Simulation summary

When antifluorite Rb2O (space group Fm-3m) is calculated with G0W0@r2SCAN, the minimum direct G0W0 band gap (r2SCAN starting point) is 3.77 eV and the minimum direct gap minus fundamental gap from G0W0 on top of r2SCAN is 0.68 eV.
When suredaite (SnPbS₃) (start: r²SCAN) is calculated with G0W0@r2SCAN, the minimum direct G0W0 band gap (r2SCAN starting point) is 1.82 eV and the minimum direct gap minus fundamental gap from G0W0 on top of r2SCAN is 0.04 eV. When SnPbS3 (Pnma) is measured, the band gap is 1.05 eV (orthorhombic).